First-principles data

| formula | space group | method | result |
|---|---|---|---|
| Rb2Fr3Br5 | C2/m | r²SCAN+rVV10 | electron density-of-states effective mass 0.35 mₑ; effective conduction band density of states (300 K) 5.2e+18 cm⁻³; E_CB2 − E_CB1 1.37 eV; effective mass (holes) 7.2 mₑ; valence band DOS mass 17 mₑ; NV (300 K) 1.8e+21 cm⁻³ |
| InFeO3 | R-3 | r²SCAN+U | electron density-of-states effective mass 12 mₑ; effective conduction band density of states (300 K) 1e+21 cm⁻³; ΔE to next CB (same spin) 0.06 eV; effective mass (holes) 4.6 mₑ; valence band DOS mass 13 mₑ; NV (300 K) 1.2e+21 cm⁻³ |
| GaPCl | R-3m | r²SCAN+rVV10 | electron density-of-states effective mass 0.73 mₑ; effective conduction band density of states (300 K) 1.6e+19 cm⁻³; E_CB2 − E_CB1 1.06 eV; effective mass (holes) 0.78 mₑ; valence band DOS mass 1.9 mₑ; NV (300 K) 6.4e+19 cm⁻³ |
| W2KRb3S8 | P-3m1 | r²SCAN+rVV10 | electron density-of-states effective mass 5.0 mₑ; effective conduction band density of states (300 K) 2.8e+20 cm⁻³; E_CB2 − E_CB1 0.06 eV; effective mass (holes) 2.1 mₑ; valence band DOS mass 4.0 mₑ; NV (300 K) 2e+20 cm⁻³ |
| RuCaCs2H6 | P-3m1 | DFT (r2SCAN) | electron density-of-states effective mass 0.61 mₑ; effective conduction band density of states (300 K) 1.2e+19 cm⁻³; E_CB2 − E_CB1 1.27 eV; effective mass (holes) 6.6 mₑ; valence band DOS mass 9.6 mₑ; NV (300 K) 7.5e+20 cm⁻³ |
| Ba4BiSbO8 | Cmmm | DFT (r2SCAN) | electron density-of-states effective mass 0.59 mₑ; effective conduction band density of states (300 K) 1.1e+19 cm⁻³; E_CB2 − E_CB1 1.15 eV; effective mass (holes) 1.1 mₑ; valence band DOS mass 2.4 mₑ; NV (300 K) 9.3e+19 cm⁻³ |
| C2H6Se2 | Fdd2 | r²SCAN+rVV10 | electron density-of-states effective mass 4.3 mₑ; effective conduction band density of states (300 K) 2.2e+20 cm⁻³; E_CB2 − E_CB1 0.25 eV; effective mass (holes) 1.9 mₑ; valence band DOS mass 4.8 mₑ; NV (300 K) 2.6e+20 cm⁻³ |
| Na2TeBr6 | R-3 | r²SCAN+rVV10 | electron density-of-states effective mass 4.8 mₑ; effective conduction band density of states (300 K) 2.7e+20 cm⁻³; E_CB2 − E_CB1 0.06 eV; effective mass (holes) 7.2 mₑ; valence band DOS mass 12 mₑ; NV (300 K) 1e+21 cm⁻³ |